fragmentation of gaseous Ge(OH)₃ into Ge(OH)₂ and OH⁻ upon electron capture; B2GP-PLYP-D3(BJ)//ωB97X-D3(BJ) (remark: not checked against measurements); thermochemical threshold E_th(0 K): 0.33 eV
bare W(110), reaction HfCp2Me2 → Hf(C5H5)2Me* + Me* (HfCp2Me2 = bis(cyclopentadienyl)dimethylhafnium) at a full inhibitor layer of 3-hexyne (bound by hexyne → C6H9* + ½ H2; 3.4 per nm²), less one molecule per cell,, 1.48 nm² cell, gas at 10 Pa; transition-state theory on rev-vdW-DF2//r²SCAN+rVV10 (remark: not checked against measurements; from a constrained structure, not a true saddle; other bonds change too; with estimated vibrations); log10 of the back-reaction rate constant in s⁻¹ at 250 °C: 0.2
Os (space group P63/mmc), dissolved W; PBEsol on r²SCAN geometries (remark: the same calculation in r2SCAN missed its lab check on differences between solutes); equilibrium activation energy for diffusion by the vacancy mechanism, relative to its most stable site: 6.74 eV
amorphous In-Zn oxide (In:Zn = 1:3), O atom (bonded to 1 In and 2 Zn; 3.11 Å from the defect) at an O vacancy (charge +2; the missing O was bonded to 1 In and 3 Zn; nearest metals Zn at 2.0 Å, Zn at 2.3 Å, In at 2.6 Å, Zn at 2.7 Å and Zn at 3.3 Å); r²SCAN (remark: not checked against measurements; a learned potential made the glass; without the cell's charged background, about 0.2 eV higher per unit of positive charge; with the core hole its sign may differ); O 1s BE shift (initial state only) vs. mean O BE of the defect-free film: -0.28 eV; initial-state O 1s core-level binding energy shift relative to the same atom in the defect-free structure: 0.22 eV
4H-SiC (space group P63mc), interstitial O next to interstitial O, 4H polytype, charge -2, Cs symmetry, local vibrational mode: the only one found about its light atoms, an asymmetric C-O-Si stretch; RPBE at r²SCAN's lattice; harmonic wavenumber ν̃: 1117 cm-1
pair of neutral Rb and Tc atoms in vacuum, lowest electronic state found, head-on collision, by centre-of-mass energy; scalar-relativistic MP2 (remark: not checked against measurements; less sure, as one determinant describes the pair poorly); minimum internuclear distance at a collision energy of 1 eV: 2.338 Å
Al(CH3CH(CH2)CH3)2(dmap) adsorbed on Al-terminated θ-CuAl2(001), dmap: 1-dimethylamino-2-propoxide; optB88-vdW//rev-vdW-DF2 (remark: the same calculation in rev-vdW-DF2 missed its lab check on binding energies); Gibbs free energy change on adsorption (harmonic) at 200 °C and 10 Pa: -0.46 eV; Gibbs free energy change on adsorption (harmonic) at 300 °C and 10 Pa: -0.15 eV; Gibbs free energy change on adsorption (harmonic) at 400 °C and 10 Pa: 0.15 eV
the gas-phase dissociation Ta(NtBu)(NEtMe)2 → Ta(NtBu)(NEtMe) + NEtMe; B2GP-PLYP-D3(BJ)//ωB97X-D3(BJ) (remark: not checked against measurements); D_0: 3.95 eV
amorphous ZrSiO4, reaction Zr-O + H2O → Zr-OH + H-O of one molecule with one Zr-O bond, at one 2.23 Å bond picked as typical, with the attacked Zr bonded to 7 O, and the leaving O to 4 Zr at angles of 97°, 109° and 140° to the bond; PBE0-D3(BJ) on r²SCAN+rVV10 geometries (remark: a learned potential made the glass; the attacked bond doesn't fully break); calculated Γ-point band gap of the cell at the transition state: 6.29 eV; calculated HOMO–LUMO gap of the product cell at Γ: 6.38 eV
amorphous-phase Ga₂O₃, Ga atom (bonded to 4 O at 1.76 to 1.91 Å), defect-free, quenched sample 3; HSE06 on r²SCAN geometries (remark: such values missed their lab check; a learned potential made the glass); ⁷¹Ga C_Q: 21.2 MHz
an O vacancy with added NH near the interface of amorphous Al2O3 on amorphous InGaZnO4, 2.4 Å into the amorphous InGaZnO4 from interface 1; HSE06 (remark: one site in one model); M_tot (spin) for charge state +1: 1 μB; highest Hirshfeld atomic spin density, on N, q = +1: 0.77 μB
AlN(0001), with NH2 on three in four of the top Al atoms and NH3 on the rest, MoO2Cl2 adsorbed, 1.00 nm² cell, gas at 10 Pa; transition-state theory on optB88-vdW//r²SCAN+rVV10 (remark: not checked against measurements; includes a surface proton's move; the polar slab has an unscreened field); common logarithm of the fraction of sites occupied by the intact molecule at equilibrium at 250 °C, disregarding reactions: -8.6